| Compound | Symmetry | Case | lab value | Method | Remark | Result |
|---|---|---|---|---|---|---|
| Ga6Si5 | R-3c | - | - | DFT (PBEsol) | without LO-TO splitting | highest zone-center phonon 408 cm⁻¹ |
| Pt4Sb | I4/m | - | - | DFT (r2SCAN) | without LO-TO splitting | highest zone-center phonon 158 cm⁻¹ |
| AlNbNiRu | P4mm | - | - | MACE-MPA-0 (machine-learned potential) | - | lowest optical phonon at the zone centre (negative if imaginary) 107.6 cm⁻¹ |
| CdIr5 | P4/mmm | - | - | DFT (r2SCAN) | - | volume 15 Å³ per atom |
| SrAuSn | P63/mmc | on the lattice of BaAuSn | - | DFT (r2SCAN) | doubtful | phonon-limited resistivity at 300 K 106 μΩ cm |
| Al2Nb2Ru5Ti | P4/mmm | - | - | hybrid DFT (HSE06) | - | volume 14 Å³ per atom |
| Ag2Sc3Zn | P4/mmm | - | - | DFT (r2SCAN) | - | volume 19 Å³ per atom |
| AgGa2KS4 | I-42m | - | - | mBEEF | - | electron effective mass 0.24 electron masses |
| SiGe | P3m1 | +4.5% biaxial strain in the (0001) plane, other dimensions held | Si0.5Ge0.5 (alloy, amorphous): optical gap 1.45 eV (film, hydrogenated a-Si,Ge:H, about 50 at.% Ge, glow discharge, Tauc plot) | hybrid DFT (HSE06) | - | computed band gap 0.5 eV |
| VRuSi | I4mm | - | - | TM | - | formation energy -0.6 eV per atom |
| CaPPd2Si | I4mm | - | - | MACE-MPA-0 (machine-learned potential) | - | elastic constant C44 45.12 GPa; Poisson's ratio (Hill average) 0.328; longitudinal speed of sound in a polycrystal 5.005 km/s; transverse speed of sound in a polycrystal 2.532 km/s; elastic Debye temperature 326.7 K |
| YSeO3F | P21/m | -1.5% uniaxial strain along [100] | - | DFT (r2SCAN) | without LO-TO splitting | highest zone-center phonon 867 cm⁻¹ |
| AlCuLu | P6_3mc | on the lattice of LuCuSn | - | HISS+SOC | - | density of states within about 0.2 eV of the Fermi level 0.425 states/eV per atom |
| BaIS6Tl | P-6m2 | - | - | HISS+SOC | - | volume 33 Å³ per atom |
| CaCoH6Li | F-43m | - | - | MACE-MPA-0 (machine-learned potential) | - | formation energy -0.5 eV per atom |
| AtCl2Li3 | Imm2 | +1.2% biaxial strain in the (001) plane | - | DFT (r2SCAN) | - | computed smallest direct gap 3.978 eV |